{"compound": "HfBaSe2", "space_group": "R3m", "method": "WC", "DOS near EF (about ±0.2 eV) [states/eV per atom]": 0.890, "avg. Fermi velocity vF [10⁵ m/s]": 2.005}
{"compound": "InMg5", "space_group": "P-62m", "system": "+0.75% [0001] uniaxial strain", "method": "SCAN", "remark": "doubtful", "DOS near EF (about ±0.2 eV) [states/eV per atom]": 0.446}